Crystal, Space group, Functional, Result
Ni2FeTe6, C2/m, HSE06 hybrid DFT, calculated band gap 0.0 eV
Al3VZr2, R-3m, r2SCAN meta-GGA, volume scaling exponent of the magnetic moment 1.09; incompressibility K 119 GPa
C14H17ClN2, P-1, HSE06 hybrid DFT, calculated lowest direct bandgap 5.13 eV; calculated fundamental gap including spin–orbit effects 4.98 eV
H3Np, Cmc21, r2SCAN meta-GGA, electron density-of-states effective mass 1.3 mₑ; Nc at 300 K 3.6e+19 cm⁻³; CB1–CB2 separation within the CBM spin channel 0.24 eV; absolute energy difference between the majority- and minority-spin conduction band edges 0.03 eV; hole eff. mass 29 mₑ; hole DOS mass mdh 17 mₑ